Task: estimate the r2SCAN result for the (010) surface of BaYCoMnO5 (Pm) (ending in BaYO2 over CoMnO3).
Answer: work function 1.65 eV

Task: estimate the r2SCAN result for a (101̄1)-oriented surface of Zr₂V₃Ru (P6₃/mmc) (top layer a half-occupied layer of Ru, then ZrV).
Answer: work function 3.30 eV

Q: What does r2SCAN give for a (101̄1)-oriented surface of LaVGe₃ (P6₃/mmc) (top layer Ge, then La)?
A: The work function is 3.52 eV.

Q: What does r2SCAN give for the (123) surface of V6ZnAl5 (Immm) (ending in V6ZnAl5 over V6ZnAl5)?
A: The work function is 4.62 eV.

Task: estimate the r2SCAN result for the (110) surface of CaMg4Sn2 (P42/mnm) (ending in 2 Mg over Sn).
Answer: work function 3.39 eV

Task: estimate the r2SCAN result for a (100)-oriented surface of La₅Ti₂O₁₂ (C2/m) (top layer LaTi₂O₄, then 4 O).
Answer: work function 3.71 eV

Q: What does r2SCAN give for a (001)-oriented surface of Y₂PdAl₈ (P4/mmm) (top layer Al, then Y)?
A: The work function is 3.25 eV.

Q: What does r2SCAN give for a (101̄0)-oriented surface of Co₂Al₂Si (P3̄m1) (top layer CoAl, then CoAl)?
A: The work function is 4.46 eV.

Q: What does r2SCAN give for the (20-1) surface of La2MgCo (C2/m) (ending in La over Mg)?
A: The work function is 2.81 eV.

Q: What does r2SCAN give for a (111)-oriented surface of GdMg₂ (Fd3̄m) (top layer 3 Mg, then Gd)?
A: The work function is 3.73 eV.

Task: estimate the r2SCAN result for a (031)-oriented surface of Hf₂TiIr₂In₃ (Amm2) (top layer 2 In, then In).
Answer: work function 4.34 eV

Q: What does r2SCAN give for a (100)-oriented surface of Gd₃ScO (Pm3̄m) (top layer GdSc, then Gd₂O)?
A: The work function is 3.01 eV.

Q: What does r2SCAN give for a (001)-oriented surface of LaRh (Cmcm) (top layer a half-occupied layer of LaRh, then LaRh)?
A: The work function is 3.10 eV.

Task: estimate the r2SCAN result for the (0001) surface of Sc5Ga3 (P63/mcm) (ending in half a plane of Sc over Sc3Ga3).
Answer: work function 3.16 eV

Q: What does r2SCAN give for a (001)-oriented surface of Y₃WB₇ (Cmcm) (top layer Y, then B)?
A: The work function is 2.65 eV.

Task: estimate the r2SCAN result for a (101̄0)-oriented surface of EuZnSi (P6₃/mmc) (top layer ZnSi, then ZnSi).
Answer: work function 4.50 eV

Q: What does r2SCAN give for a (112̄0)-oriented surface of CoAl₆Si₂ (P6̄2m) (top layer Al, then 2 Al, Al and CoSi₂)?
A: The work function is 3.98 eV.

Q: What does r2SCAN give for a (111)-oriented surface of Ni₂FeO₄ (Fd3̄m) (top layer a half-occupied layer of Ni, then Fe)?
A: The work function is 4.28 eV.

Q: What does r2SCAN give for a (100)-oriented surface of Sr₂CuMnO₃S (P4/nmm) (top layer Sr₂CuMnO₃S, then Sr₂CuMnO₃S)?
A: The work function is 3.26 eV.

Q: What does r2SCAN give for a (110)-oriented surface of TiCuB (Cmcm) (top layer Cu, then B)?
A: The work function is 4.31 eV.

Task: estimate the r2SCAN result for a (210)-oriented surface of Sc₃Rh₅B₂ (P4/mbm) (top layer Sc, then Sc₃Rh₃).
Answer: work function 3.80 eV

Task: estimate the r2SCAN result for the (110) surface of Sr2Mn3Bi2O2 (I4/mmm) (ending in Mn (out of Mn2O2) over Sr2MnBi2).
Answer: work function 3.73 eV

Task: estimate the r2SCAN+rVV10 result for the (130) surface of MnRhBi3 (Cmmm) (ending in Bi over Mn, Bi and Rh).
Answer: work function 3.80 eV

Q: What does r2SCAN give for the (101) surface of L10 TiGa (P4/mmm) (ending in TiGa over TiGa)?
A: The work function is 4.36 eV.

Task: estimate the r2SCAN result for a (101̄0)-oriented surface of MnBe₂ (P6₃/mmc) (top layer a half-occupied layer of Be, then 2 Be and Mn₂Be).
Answer: work function 4.83 eV

Task: estimate the r2SCAN result for a (001)-oriented surface of Ni₁₉Ge₁₂ (C2) (top layer 3 Ni, then Ni₂Ge₃, 3 Ni and NiGe₃).
Answer: work function 4.35 eV

Task: estimate the r2SCAN result for a (110)-oriented surface of La₆Mg₂₃C (Fm3̄m) (top layer 2 Mg, then 2 La).
Answer: work function 3.39 eV

Task: estimate the r2SCAN result for the (101) surface of LuFe2Si2 (I4/mmm) (ending in half a plane of Lu over Fe).
Answer: work function 3.49 eV

Q: What does r2SCAN+rVV10 give for a (010)-oriented surface of Sr₅Al₂As₆ (Pbam) (top layer a half-occupied layer of Sr, then Sr and As)?
A: The work function is 2.66 eV.

In experiments on Hf (Im-3m), the work function is 3.53 eV (above the allotropic transition point).
Q: What does r2SCAN give for a (101̄0)-oriented surface of Hf (P6₃/mmc) (top layer Hf, then 2 Hf)?
A: The work function is 4.06 eV.

Q: What does r2SCAN give for a (112)-oriented surface of Ba₃Sn₂O₇ (I4/mmm) (top layer a half-occupied layer of BaO, then Sn)?
A: The work function is 5.02 eV.

Task: estimate the r2SCAN result for a (110)-oriented surface of Y₂CdGe₂ (P4/mbm) (top layer Ge, then Y₂Ge₂).
Answer: work function 4.31 eV